Mg2NaRbSb2 (space group #99)
functional: r2SCAN+rVV10
conduction-band effective mass: 0.22 mₑ